Simulation summary

| compound | symmetry | case | theory | remark | result |
|---|---|---|---|---|---|
| Rb2MnHgCl6 | #148 | (10-10) facet, 8.4 Å thick | hybrid DFT (HSE06) | not the ground state | mean nearest-neighbour (NN) spacing 2.575 angstrom; z_max − z_min of the slab's atomic positions 7.759 angstrom; minimum atomic pair distance r_min 2.306 angstrom |
| La3FeC3 | #63 | (0 1 0) facet, 10.6 Å thick | DFT-PBEsol | - | mean nearest-neighbour (NN) spacing 2.119 angstrom; z_max − z_min of the slab's atomic positions 8.728 angstrom; minimum atomic pair distance r_min 1.771 angstrom |
| SrCu3 | - | film with its surfaces parallel to the (11-20) planes, around 10 angstroms thick, outermost copper swapped out for silver | DFT-PBEsol | - | mean nearest-neighbour (NN) spacing 2.628 angstrom; geometric thickness (center to center of the outermost atoms) 8.710 angstrom; minimum distance d_min from a substitution site to any atom in the rest of the slab 2.565 angstrom |
| AuGa | #194 | (11-20) facet, 5.8 Å thick | DFT (r2SCAN) | - | mean nearest-neighbour (NN) spacing 2.578 angstrom; z_max − z_min of the slab's atomic positions 3.701 angstrom; minimum atomic pair distance r_min 2.575 angstrom |
| Mg3Ga2Al | #72 | (0 1 0) facet, 7.1 Å thick | DFT (r2SCAN) | - | mean nearest-neighbour (NN) spacing 2.809 angstrom; z_max − z_min of the slab's atomic positions 4.672 angstrom; minimum atomic pair distance r_min 2.795 angstrom |
| Sc4RuZn | #123 | (1 0 1) facet, 12.4 Å thick | DFT (r2SCAN) | - | mean nearest-neighbour (NN) spacing 2.711 angstrom; z_max − z_min of the slab's atomic positions 12.41 angstrom; minimum atomic pair distance r_min 2.454 angstrom |
| Ir4Cu | I4/m | (101) surface, 9.6 Å film | DFT (r2SCAN) | - | mean nearest-neighbour (NN) spacing 2.568 angstrom; z_max − z_min of the slab's atomic positions 8.601 angstrom; minimum atomic pair distance r_min 2.490 angstrom |
| Sn2GeSe6 | #12 | two-dimensional crystal, number of layers: 1 | r²SCAN+D3(BJ) | - | mean nearest-neighbour (NN) spacing 2.629 angstrom; geometric thickness (center to center of the outermost atoms) 3.206 angstrom; lattice parameter along the a axis 3.745 angstrom; lattice constant b 19.48 angstrom |